Experiment gives CuAl2O4 (Fd-3m) a density of 4532 kg/m³, or 4.532 g/cm³ (293 K). When tetragonal copper aluminate in I4₁/amd is calculated with r²SCAN, the crystal density is 4.62 g/cm³, the E_hull (compound itself excluded from the hull) is 61 meV per atom and the cohesive energy E_c is 5.72 eV/atom. When rhombohedral CuSrIO₆ in R3 is calculated with r²SCAN+rVV10, the crystal density is 4.94 g/cm³, the E_hull (compound itself excluded from the hull) is 46 meV per atom and the cohesive energy E_c is 3.93 eV/atom. When CsRb2K2Br5 in C2/m is calculated with r²SCAN, the crystal density is 2.85 g/cm³, the E_hull (compound itself excluded from the hull) is 50 meV per atom and the cohesive energy E_c is 3.00 eV/atom. In the lab, TiH2 (fcc, Fm-3m) shows a density of 3.75 g/cm³. In the lab, TiH2 (phase not stated) shows a cohesive energy of 3.59 eV per atom. We ran r²SCAN on hexagonal titanium hydride in P6₃/mmc and found that its crystal density is 3.86 g/cm³, its E_hull (compound itself excluded from the hull) is 56 meV per atom, its cohesive energy E_c is 3.61 eV/atom and its DOS at E_F is 0.25 per eV per atom. When orthorhombic Bi₄Ti₃Er in Fmmm is calculated with PBE, the crystal density is 10.04 g/cm³, the E_hull (compound itself excluded from the hull) is -40 meV per atom and the DOS at E_F is 0.43 per eV per atom. When monoclinic SrPbSiO₆Se in Cm is calculated with r²SCAN, the crystal density is 5.44 g/cm³, the E_hull (compound itself excluded from the hull) is 28 meV per atom and the cohesive energy E_c is 5.07 eV/atom. When Cs2Tl3Mg2F9 in I4/mmm is calculated with r²SCAN+rVV10, the crystal density is 6.49 g/cm³, the E_hull (compound itself excluded from the hull) is 32 meV per atom and the cohesive energy E_c is 4.17 eV/atom. When ZrIBr in Pmma is calculated with r²SCAN+D4, the crystal density is 5.76 g/cm³ and the E_hull (compound itself excluded from the hull) is 24 meV per atom. When hexagonal Ni₃W₂Si in P6₃/mmc is calculated with r²SCAN, the crystal density is 13.17 g/cm³, the cohesive energy E_c is 6.06 eV/atom and the DOS at E_F is 0.66 per eV per atom. When orthorhombic MnK₂Se₂ in Ibam is calculated with r²SCAN+rVV10, the crystal density is 3.30 g/cm³, the E_hull (compound itself excluded from the hull) is -37 meV per atom and the cohesive energy E_c is 3.43 eV/atom. When tetragonal BeAgP in P4/nmm is calculated with r²SCAN+rVV10, the crystal density is 5.66 g/cm³, the E_hull (compound itself excluded from the hull) is 167 meV per atom, the cohesive energy E_c is 3.60 eV/atom and the DOS at E_F is 0.02 per eV per atom. When WMoReC3 in R3 is calculated with PBE, the crystal density is 13.48 g/cm³, the E_hull (compound itself excluded from the hull) is 26 meV per atom, the cohesive energy E_c is 7.76 eV/atom and the DOS at E_F is 0.24 per eV per atom.